Calculated properties

Q: What does HSE06 hybrid DFT give for Nᵢ in cubic ordered ZnSe₀.₂₅S₀.₇₅ (space group P4̄3m, no. 215) (ordered alloy)?
A: The distance from the N atom to its nearest neighbour, S (charge +1) is 1.56 Å, the distance from the N atom to its nearest neighbour, S (charge 0) is 1.65 Å and the distance from the N atom to its nearest neighbour, S (charge -1) is 1.66 Å.